Calculated properties

* PtLaAs (P6₃/mmc, No. 194), neutral point defect Bᵢ, supercell size: 24 atoms, reference: pure elements: HSE06 hybrid DFT (remark: doubtful: it includes the strain energy of another functional's geometry) defect formation enthalpy ΔH_f 2.25 eV
* GaRhFeZr (F4̄3m, No. 216), neutral point defect Zr_Ga, supercell size: 32 atoms, reference: pure elements: LAK (remark: doubtful: it includes the strain energy of another functional's geometry) defect formation enthalpy ΔH_f 2.09 eV
* Pd₉Nb₂Y (I4/mmm, No. 139), neutral point defect V_Pd (site 4 of 4), supercell size: 24 atoms, reference: pure elements: rMS-RPBEl (remark: doubtful: it includes the strain energy of another functional's geometry) defect formation enthalpy ΔH_f 2.06 eV
* Ir₄Mg₂SrSi₄ (I4̄2m, No. 121), neutral point defect V_Ir, supercell size: 33 atoms, reference: pure elements: r2SCAN meta-GGA (remark: doubtful: it includes the strain energy of another functional's geometry) defect formation enthalpy ΔH_f 2.59 eV
* Cr₂WTa (Fm3̄m, No. 225), neutral point defect V_Cr, supercell size: 32 atoms, reference: pure elements: HSE06 hybrid DFT (remark: doubtful: it includes the strain energy of another functional's geometry) defect formation enthalpy ΔH_f 2.04 eV
* ZnPdRhFe (F4̄3m, No. 216), neutral point defect V_Rh, supercell size: 32 atoms, reference: pure elements: r2SCAN meta-GGA defect formation enthalpy ΔH_f 1.53 eV
* Al₃InP₂Sb₂ (P3m1, No. 156), neutral point defect Sb_In, supercell size: 32 atoms, reference: pure elements: HSE06 hybrid DFT (remark: doubtful: it includes the strain energy of another functional's geometry) defect formation enthalpy ΔH_f 2.32 eV
* YRhPdIn (F-43m), neutral Pd vacancy, 32-atom cell, from the pure elements: HSE06 hybrid DFT (remark: doubtful: it includes the strain energy of another functional's geometry) defect formation enthalpy ΔH_f 1.18 eV
* Ge₃SSeTe (P1, No. 1), neutral point defect Liᵢ, supercell size: 36 atoms, reference: pure elements: PET-OMAD-S (machine-learned potential) defect formation enthalpy ΔH_f -0.82 eV
* FeTiBa₂O₆ (Fm3̄m, No. 225), neutral point defect V_Fe, supercell size: 40 atoms, reference: pure elements: HSE06 hybrid DFT (remark: doubtful: it includes the strain energy of another functional's geometry) defect formation enthalpy ΔH_f 9.56 eV
* Au₂NiMg₄ (R3̄m, No. 166), neutral point defect Au_Mg (7-fold site), supercell size: 28 atoms, reference: pure elements: PET-OMat-S (machine-learned potential) defect formation enthalpy ΔH_f 0.52 eV
* Ge₁₀SiC (Cm, No. 8), neutral point defect Geᵢ, supercell size: 36 atoms, reference: pure elements: PET-MAD-S 1.6 (machine-learned potential) defect formation enthalpy ΔH_f 1.50 eV
* Zn₃HgS₃Te (Cm, No. 8), neutral point defect V_S (site 3 of 3), supercell size: 32 atoms, reference: pure elements: PBEsol+D3(BJ) (remark: doubtful: it includes the strain energy of another functional's geometry) defect formation enthalpy ΔH_f 3.65 eV
* GaAl5Sb6 (Pmm2), neutral Ga-on-Sb antisite (site 1 of 4), 48-atom cell, from the pure elements: r2SCAN meta-GGA (remark: doubtful) defect formation enthalpy ΔH_f 2.15 eV
* TaIr2Ga (P4/mmm), neutral H interstitial, 32-atom cell, from the pure elements: DFT (PBEsol) defect formation enthalpy ΔH_f 0.02 eV
* TiZrCSe (P6₃mc, No. 186), neutral point defect V_C, supercell size: 32 atoms, reference: pure elements: r2SCAN meta-GGA defect formation enthalpy ΔH_f 3.29 eV